First-principles data

compound	symmetry	theory	remark	maximum zone-center phonon frequency (no LO-TO splitting) [cm^-1]
Cs1 F6 I1	R-3	PET-MAD-S 1.6 (machine-learned potential)	without LO-TO splitting	569
Ge1 Ir1 Ti1	P-6m2	HISS	without LO-TO splitting	271
Bi1 In2 S1	P4/mmm	HSE	without LO-TO splitting	156
Be1 Mg1 S6 Zn4	Cm	PET-MAD-S 1.6 (machine-learned potential)	without LO-TO splitting	525